DFT results

DFT-r2SCAN predicts that RbMn$_{3}$O$_{6}$ (C2/m, monoclinic) has a volume of 12.2 Å³ per atom. r2SCAN+D4 predicts that CdGe$_{2}$I$_{6}$ (Pm, monoclinic) has a volume of 38.1 Å³ per atom.